First-principles data

Formula  Symmetry  Functional  Mean atomic volume [Å^3/atom]
Pd4CuIn  F-43m, No. 216  MACE-MPA-0 (machine-learned potential)  17.0